{"compound": "e + NiCl2(AsH3) → NiCl(AsH3)⁻ + Cl (gas-phase dissociative attachment, rearranged anion)", "method": "r2SCAN-D4//ωB97X-D3(BJ)", "remark": "not checked against measurements", "thermodynamic threshold energy at 0 K [eV]": 1.37}
{"compound": "gas-phase dissociative ionization e⁻ + PPhCl2 → PCl2⁺ + Ph + 2 e⁻", "method": "ωB97M-V//ωB97X-D3(BJ)", "remark": "not checked against measurements", "thermodynamic threshold energy at 0 K [eV]": 11.95}